ordered Cd₀.₅Zn₀.₅Se (space group P4̄m2), (001)-plane biaxial strain: -2%
functional: DFT (PBEsol)
atomic volume: 24.7 Å³ per atom

GeSi₂ (space group Imma), (001)-plane biaxial strain: -2%
functional: hybrid DFT (HSE06)
calculated E_gap: 0.81 eV